Computed values

Crystal & Case & Functional & Remark & Result \\
\hline
clean TiN(100) surface & reaction [C2H5O]* + Ru(PhEt)(Et-chd) → [C2H5O]Ru(PhEt)* + Et-chd (Ru(PhEt)(Et-chd) = (1-ethyl-1,4-cyclohexadiene)(ethylbenzene)ruthenium) at a full inhibitor layer of ethanol (bound by EtOH → C2H5O* + ½ H2; 6.7 per nm²), less one molecule per cell,, 1.78 nm² cell, gas at 10 Pa & transition-state theory on optB88-vdW//r²SCAN+rVV10 & not checked against measurements; from a constrained structure, not a true saddle; with estimated vibrations & log10 of the fraction of impinging molecules that react at 250 °C -36.1 \\
gas-phase ligand exchange between SiHCl3 and BH3 to form SiH2Cl2 and BH2Cl & - & transition-state theory with Eckart tunneling on ωB97M-V//ωB97X-D3(BJ) & not checked against measurements & high-pressure-limit log₁₀(reaction efficiency per collision) at 100 °C -11.8; high-pressure-limit log₁₀(reaction efficiency per collision) at 200 °C -10.2; high-pressure-limit log₁₀(reaction efficiency per collision) at 300 °C -9.1; high-pressure-limit log₁₀(reaction efficiency per collision) at 400 °C -8.4 \\
reaction of MoO2Cl2 with HI to form MoO2ClI and HCl in the gas phase & - & transition-state theory with Eckart tunneling on ωB97M-V//ωB97X-D3(BJ) & this method missed its lab check on rates & high-pressure-limit log₁₀(reaction efficiency per collision) at 100 °C -13.1; high-pressure-limit log₁₀(reaction efficiency per collision) at 200 °C -11.2; high-pressure-limit log₁₀(reaction efficiency per collision) at 300 °C -9.9; high-pressure-limit log₁₀(reaction efficiency per collision) at 400 °C -9.0 \\
gas-phase oxidative addition of CH3CH2I to RhCl(CO)2 to form Rh(C2H5)ClI(CO)2 & - & transition-state theory with Eckart tunneling on ωB97M-V//ωB97X-D3(BJ) & this method missed its lab check on rates; may be far slower at low pressure; backside and radical paths weren't searched & high-pressure-limit log₁₀(reaction efficiency per collision) at 100 °C -8.1; high-pressure-limit log₁₀(reaction efficiency per collision) at 200 °C -7.6; high-pressure-limit log₁₀(reaction efficiency per collision) at 300 °C -7.3; high-pressure-limit log₁₀(reaction efficiency per collision) at 400 °C -7.1 \\
gas-phase reaction Ru(EtCp)2 + Si(NH2)4 → Ru(NHSi(NH2)3)(EtCp) + EtCpH & second reactant: a molecular model of an amino group; surface modeled: silicon nitride; EtCpH: 1-ethylcyclopentadiene & transition-state theory with Eckart tunneling on ωB97M-V//ωB97X-D3(BJ) & not checked against measurements; another of the model's groups binds in the highest saddle, which may lie too low & high-pressure-limit log₁₀(reaction efficiency per collision) at 100 °C -34.1; high-pressure-limit log₁₀(reaction efficiency per collision) at 200 °C -28.3; high-pressure-limit log₁₀(reaction efficiency per collision) at 300 °C -24.5; high-pressure-limit log₁₀(reaction efficiency per collision) at 400 °C -21.8 \\
amorphous Al2O3 with 7.2 OH per nm² & reaction [C2H5O]* + Mo(NtBu)2(NMe2)2 → NMe2* + [C2H5O]Mo(NtBu)2(NMe2) (Mo(NtBu)2(NMe2)2 = bis(tert-butylimido)bis(dimethylamido)molybdenum) at a full inhibitor layer of ethanol (bound by EtOH + OH* → C2H5O* + H2O; 5.4 per nm²), 1.11 nm² cell, gas at 10 Pa & transition-state theory on rev-vdW-DF2//r²SCAN+rVV10 & not checked against measurements; from a constrained structure, not a true saddle; one patch of a glass that a learned potential made; the constraint may raise the top; the products lie above the transition state; the slab has a lower form; with estimated vibrations & log10 of the fraction of impinging molecules that react at 250 °C -22.9 \\
hydroxylated m-ZrO2(-111) surface (4.5 bridging OH/nm²) & reaction O-H* + HfCl4 → O-HfCl3* + HCl at a full inhibitor layer of trimethoxy(propyl)silane (bound by Si(nPr)(OMe)3 + H* → SiC5H13O2* + CH4O; 2.3 per nm²), less one molecule per cell,, 1.33 nm² cell, gas at 10 Pa & transition-state theory on optB88-vdW//r²SCAN+rVV10 & not checked against measurements; no saddle was found; the products lie above the transition state; with estimated vibrations & log10 of the fraction of impinging molecules that react at 250 °C 0.0 \\
gas-phase reaction Si(OCH3)3(CH2CH2CH3) + Si(OH)(NH2)3 → Si(NH2)3(OSi(OCH3)2(CH2CH2CH3)) + CH3OH & second reactant: a molecular model of a silanol on nitride; surface modeled: silicon nitride & transition-state theory with Eckart tunneling on ωB97M-V//ωB97X-D3(BJ) & not checked against measurements & high-pressure-limit log₁₀(reaction efficiency per collision) at 100 °C -18.1; high-pressure-limit log₁₀(reaction efficiency per collision) at 200 °C -16.1; high-pressure-limit log₁₀(reaction efficiency per collision) at 300 °C -14.7; high-pressure-limit log₁₀(reaction efficiency per collision) at 400 °C -13.7 \\
amorphous Si3N4 with surface densities of 4.3 NH2 and 4.3 NH per nm² & reaction RuO4 → RuO4* (in which the surface's Si-N bond parts), 1.16 nm² cell, gas at 10 Pa & transition-state theory on HSE06-D3(BJ)//r²SCAN+rVV10 & r2SCAN+rVV10 missed its lab check on sticking probabilities; an unconfirmed saddle; its edge-sharing tetrahedra may be unusually reactive; one patch of a glass that a learned potential made; the slab has a lower form; with estimated vibrations & log10 of the fraction of impinging molecules that react at 250 °C -10.7 \\
gas-phase reaction Ru(C2H5)Cp(CO)2 + SiH(NH2)3 → RuH(C2H5)(CO)2 + Si(NH2)3(cyclo[CHCHCHCHCH]) & second reactant: a molecular model of a hydride on nitride; surface modeled: silicon nitride & transition-state theory with Eckart tunneling on ωB97M-V//ωB97X-D3(BJ) & not checked against measurements; another of the model's groups binds in the highest saddle, which may lie too low & high-pressure-limit log₁₀(reaction efficiency per collision) at 100 °C -29.6; high-pressure-limit log₁₀(reaction efficiency per collision) at 200 °C -25.0; high-pressure-limit log₁₀(reaction efficiency per collision) at 300 °C -21.9; high-pressure-limit log₁₀(reaction efficiency per collision) at 400 °C -19.8 \\
gas-phase addition reaction of MoOCl4 with H2O giving Mo(OH)2Cl4 & - & transition-state theory with Eckart tunneling on ωB97M-V//ωB97X-D3(BJ) & not checked against measurements; may be far slower at low pressure & high-pressure-limit log₁₀(reaction efficiency per collision) at 100 °C -21.4; high-pressure-limit log₁₀(reaction efficiency per collision) at 200 °C -17.8; high-pressure-limit log₁₀(reaction efficiency per collision) at 300 °C -15.5; high-pressure-limit log₁₀(reaction efficiency per collision) at 400 °C -13.8 \\
gas-phase reaction Hf(N(CH3)2)4 + cyclo[NHSiH2NHSiH2] → Hf(cyclo[NSiH2NHSiH2])(N(CH3)2)3 + HN(CH3)2 & second reactant: a molecular model of a silazane ring of two Si; surface modeled: silicon nitride & transition-state theory with Eckart tunneling on ωB97M-V//ωB97X-D3(BJ) & not checked against measurements; a structure keeps a stray imaginary mode; overstated, as the saddle lies below the reactants & high-pressure-limit log₁₀(reaction efficiency per collision) at 100 °C -5.6; high-pressure-limit log₁₀(reaction efficiency per collision) at 200 °C -5.7; high-pressure-limit log₁₀(reaction efficiency per collision) at 300 °C -5.8; high-pressure-limit log₁₀(reaction efficiency per collision) at 400 °C -5.8 \\